{"compound": "diniobium carbide", "space_group": "P-3m1", "system": "(11-20) facet, 6.3 Å film", "method": "DFT-PBE", "surface energy [J/m2]": 3.06}
{"compound": "h-TiAl2", "system": "(0 1 0) facet, 12.1 Å film", "method": "PET-OMat-S (machine-learned potential)", "surface energy [J/m2]": 1.53}
{"compound": "GaAl5P2As4", "space_group": "Cm", "system": "(0 1 0) facet, 18.0 Å film", "method": "PBEsol+D3(BJ)", "remark": "doubtful: it includes the strain energy of another functional's geometry", "surface energy [J/m2]": 1.15}
{"compound": "Ba2TiO4", "space_group": "I4/mmm", "system": "(001) surface, 20.2 Å film", "method": "DFT-r2SCAN", "remark": "doubtful: it includes the strain energy of another functional's geometry", "surface energy [J/m2]": 0.43}
{"compound": "BaCdPF", "space_group": "P4/nmm", "system": "(1 0 0) facet, 6.4 Å film", "method": "BLYP", "remark": "doubtful: it includes the strain energy of another functional's geometry", "surface energy [J/m2]": 0.57}
{"compound": "LuScPCl", "space_group": "R3m", "system": "(11-20) facet, 5.7 Å film", "method": "MACE-MPA-0 (machine-learned potential)", "surface energy [J/m2]": 0.94}
{"compound": "stishovite (silica)", "system": "(1 1 0) facet, 8.9 Å film", "method": "DFT-PBEsol", "surface energy [J/m2]": 1.47, "measured": "SiO2 (phase not stated): mean surface energy 0.287 J/m² (surface free energy in vacuo)"}
{"compound": "In2PAs", "space_group": "P3m1", "system": "(11-20) facet, 10.7 Å film", "method": "PET-OMat-S (machine-learned potential)", "surface energy [J/m2]": 0.44}